{"compound": "HfNbSeTe₃", "space_group": "Pm", "method": "rVV10", "remark": "without LO-TO splitting", "highest phonon wavenumber at q = 0 (without LO–TO splitting) [cm-1]": 219}
{"compound": "KNaCu₂S₂", "space_group": "Pnnm", "method": "r2SCAN", "crystallographic density D_x [g/cm³]": 3.543, "average nearest-neighbor distance ⟨d_NN⟩ [Å]": 2.533, "length of lattice vector a [Å]": 6.854, "lattice parameter b [Å]": 8.899, "length of lattice vector c [Å]": 3.893}
{"compound": "Co₂Au₂InSb", "space_group": "P-6m2", "method": "SevenNet-l3i5 (machine-learned potential)", "formation energy from the elements [eV atom⁻¹]": 0.18}
{"compound": "ScCu3P2", "space_group": "P-3m1", "method": "r2SCAN", "cell volume per atom [A^3/atom]": 13.9}
{"compound": "iridium dinitride", "space_group": "Pnnm", "method": "r2SCAN", "crystallographic density D_x [g/cm³]": 13.20, "average nearest-neighbor distance ⟨d_NN⟩ [Å]": 1.610, "length of lattice vector a [Å]": 4.069, "lattice parameter b [Å]": 4.910, "length of lattice vector c [Å]": 2.774, "mean distance d_avg of the 6 nearest atoms from the Ir site [Å]": 2.091}
{"compound": "Sc₃Ti₃FeBiSb", "space_group": "P-62m", "method": "MVS", "net magnetic moment μ [μB/atom]": 0.33}
{"compound": "MnZn₆", "space_group": "Cmmm", "method": "PBEsol+DMFT", "largest persistent d-electron local moment in the paramagnet [μ_B]": 2.347, "max. instantaneous d moment [μ_B]": 2.772}
{"compound": "Ti₅Pt", "space_group": "Cmmm", "system": "+3% uniaxial strain along [010], other dimensions held", "method": "LDA", "electronic DOS in a window of about ±0.2 eV centered on the Fermi energy [states/eV per atom]": 1.272}
{"compound": "IrCu", "space_group": "I4₁/amd", "method": "HISS", "softest optical mode frequency at q = 0 (negative if unstable) [cm-1]": 126.8}
{"compound": "CrCoPt6", "space_group": "P4mm", "method": "r2SCAN-L", "computed E_g [eV]": 0.00}
{"compound": "CoSc₂O", "space_group": "R-3m", "method": "PBEsol", "cell volume per atom [A^3/atom]": 13.2}
{"compound": "Ca₂Pt₂Zn", "space_group": "Immm", "method": "MACE-MPA-0 (machine-learned potential)", "bulk elastic modulus [GPa]": 71}